- intermetallic MnPtAl2 (space group I4/mmm, no. 139): DFT (r2SCAN) total magnetic moment per atom 0.0 μB per atom
- La3TaBi2Sb3 (lanthanum tantalum bismuth antimonide) (space group P6_3/mcm, no. 193): r2SCAN+rVV10 total magnetic moment per atom 0.0 μB per atom
- BeC2N3 (space group C2/m, no. 12): r2SCAN+rVV10 total magnetic moment per atom 0.0 μB per atom
- Lu2TaReN6 (lutetium tantalum rhenium nitride) (space group Pc, no. 7): r2SCAN+rVV10 total magnetic moment per atom 0.0 μB per atom
- VRuB3 (vanadium ruthenium boride) (space group Cmcm, no. 63): DFT (r2SCAN) total magnetic moment per atom 0.0 μB per atom
- In2CrVO6 (indium chromium vanadium oxide) (space group R3, no. 146): r2SCAN+U (remark: the magnetic order is undecided) total magnetic moment per atom 0.5 μB per atom
- RbCo2P2 (space group I4/mmm): r2SCAN+rVV10 total magnetic moment per atom 0.0 μB per atom
- ThPd2Ge2 (thorium palladium germanide) (space group I4/mmm, no. 139): DFT (r2SCAN) total magnetic moment per atom 0.0 μB per atom